Computed values

According to HSE06 hybrid DFT, Mo3SeBr7 [#156] has a calculated VBM–CBM gap of 2.06 eV.

At the HSE06 hybrid DFT level, Zn2ScSbO6 [#146] shows a calculated VBM–CBM gap of 4.52 eV.

At the HSE06 hybrid DFT level, Ta2Se3S [P-1] shows a calculated VBM–CBM gap of 0.00 eV.

According to HSE06 hybrid DFT, Na3Hg2F8 [#12] has a calculated VBM–CBM gap of 0.00 eV.

At the r2SCAN meta-GGA level, Ba3Sn4Bi [#140] shows a calculated VBM–CBM gap of 0.00 eV.

At the HSE06 hybrid DFT level, CaLa2PtO6 [#14] shows a calculated VBM–CBM gap of 4.07 eV.

At the HSE06 hybrid DFT level, Sr2HgIrO6 [#148] shows a calculated VBM–CBM gap of 1.66 eV.

At the HSE06 hybrid DFT level, Li2ZrCl6 [#148] shows a calculated VBM–CBM gap of 4.83 eV.

At the HSE06 hybrid DFT level, C8H5NiS3Se2 [#4] shows a calculated VBM–CBM gap of 1.42 eV.

At the HSE06 hybrid DFT level, HgS2O7 [#14] shows a calculated VBM–CBM gap of 4.62 eV.

According to HSE06 hybrid DFT, SrLaAgS3 [#62] has a calculated VBM–CBM gap of 2.55 eV.

According to HSE06 hybrid DFT, C3H3IO2 [#64] has a calculated VBM–CBM gap of 3.60 eV.

According to HSE06 hybrid DFT, Li2AgZnF6 [#1] has a calculated VBM–CBM gap of 2.90 eV.

At the r2SCAN meta-GGA level, YbReO3 [Pnma] shows a calculated VBM–CBM gap of 0.23 eV.

According to HSE06 hybrid DFT, Cs2RbOF [#63] has a calculated VBM–CBM gap of 2.90 eV.

According to HSE06 hybrid DFT, CsK3Na2Sb2 [#156] has a calculated VBM–CBM gap of 0.96 eV.

According to r2SCAN meta-GGA, CoNi12Al3 [#123] has a calculated VBM–CBM gap of 0.00 eV.

According to r²SCAN+rVV10, BaHfSe3 [Cmcm] has a calculated VBM–CBM gap of 0.60 eV.

According to r2SCAN meta-GGA, NbCr [#221] has a calculated VBM–CBM gap of 0.00 eV.

According to r²SCAN+rVV10, Bi3IrS6 [P21/m] has a calculated VBM–CBM gap of 0.94 eV.

At the HSE06 hybrid DFT level, Rb2NaYbF6 [R-3] shows a calculated VBM–CBM gap of 6.79 eV.

At the HSE06 hybrid DFT level, C6H6ClNO2 [#11] shows a calculated VBM–CBM gap of 3.69 eV.

According to HSE06 hybrid DFT, Sr2Ag3US6 [C2/m] has a calculated VBM–CBM gap of 1.93 eV.

According to HSE06 hybrid DFT, Na5Ni2(CO3)2(PO4)2 [#6] has a calculated VBM–CBM gap of 1.21 eV.